DFT results

compound	case	theory	remark	log10 of the rate constant of crossing the barrier in s⁻¹ (from the adsorbed state, 100 °C)	log10 of the rate constant of crossing the barrier in s⁻¹ (from the adsorbed state, 200 °C)	log10 of the rate constant of crossing the barrier in s⁻¹ (from the adsorbed state, 300 °C)	log10 of the rate constant of crossing the barrier in s⁻¹ (from the adsorbed state, 400 °C)
SiO2(101) (α-cristobalite, 4.9 single silanols/nm²)	reaction O-H* + GeCl4 + MeNH2 → O-GeCl3* + MeNH2·HCl (first ligand exchange), computational cell spanning 1.63 nm^2	transition-state theory on r²SCAN+rVV10	this method missed its lab check on barriers; the products lie above the transition state	7.2	8.1	8.7	9.0